Q: What does r²SCAN ΔSCF give for the Vac_{Ga}–O_{P} pair in zinc-blende GaP (charge -2, atom: P with 3 Ga at 2.31 to 2.32 Å, 2.1 Å from the defect) (remark: such values missed their lab check, which had only other elements; one k-point can split like atoms by about 0.3 eV)?
A: The P 2p core-electron binding energy shift (ΔCEBE) relative to the pristine lattice is -1.42 eV, the P 2p BE shift due to initial-state effects, relative to the perfect lattice is -1.42 eV and the core-hole screening component of the phosphorus 2p XPS chemical shift vs. the defect-free crystal is 0.00 eV.

Q: What does HSE06 give for an O atom (bonded to 2 Al at 1.80 to 1.97 Å, 1 Ga at 1.89 Å and 1 Zn at 2.19 Å; 4.6 Å from the defect's centre; 0.4 Å into the amorphous Al2O3 from the interface) at an O vacancy (charge +2; 1.4 Å into the amorphous InGaZn4O7 from the interface) in a stack of a-Al2O3-coated a-InGaZn4O7 (remark: one small model of the interface)?
A: The IAO-derived net atomic charge q(O) in the ground state is -0.90 e.